SiO2 on Si(001), Si dangling bond (backed by three Si, a model of the Pb1 centre) with B in place of the Si near the interface, 0.7 Å into the Si from interface 2; HISS (remark: one site in one model; shallow levels aren't counted); stable charge with the Fermi level at the VBM of Si: 0.00 e; stable charge with the Fermi level at the CBM of Si: -1 e